{"compound": "H-terminated Si(110)", "system": "reaction GeCl2(g) + H* → GeHCl2* (insertion in a surface bond) at a surface Si atom, A = 1.25 nm² per surface cell", "method": "transition-state theory on ωB97M-V//r2SCAN+rVV10 with a CCSD(T) cluster correction", "remark": "not checked against measurements", "log10 of the rate constant in s⁻¹ from the adsorbed state at 800 °C": 6.1, "log10 of the rate constant in s⁻¹ from the adsorbed state at 1000 °C": 7.1}
{"compound": "OH-covered a-SiO2 with 4.1 OH nm⁻²", "system": "reaction O-SiH(NMe2)2* → O-SiH(NMeCH2)* + HNMe2 (hydrogen transfer between ligands; following O-H* + SiH(NMe2)3 → O-SiH(NMe2)2* + HNMe2; the grafted Si is bonded to one O of the surface), A = 1.45 nm² per surface cell", "method": "transition-state theory on rev-vdW-DF2//r2SCAN+rVV10", "remark": "not checked against measurements; one patch of a glass that a learned potential made; the products lie above the transition state", "log10 of the rate coefficient for crossing the barrier, in s⁻¹, at 100 °C": -18.0, "log10 of the rate coefficient for crossing the barrier, in s⁻¹, at 200 °C": -11.3, "log10 of the rate coefficient for crossing the barrier, in s⁻¹, at 300 °C": -7.0, "log10 of the rate coefficient for crossing the barrier, in s⁻¹, at 400 °C": -4.0}
{"compound": "Si0.5Ge0.5(100)-(2×1):H surface (one H per dimer atom)", "system": "reaction Si-H* + BCl3 → Si-BCl2* + HCl (ligand exchange on a hydrogen-ended surface), A = 1.22 nm² per surface cell", "method": "transition-state theory on rev-vdW-DF2//r2SCAN+rVV10", "remark": "not checked against measurements; one random arrangement of the alloy", "log10 of the rate constant in s⁻¹ from the adsorbed state at 300 °C": 0.8, "log10 of the rate constant in s⁻¹ from the adsorbed state at 400 °C": 2.5}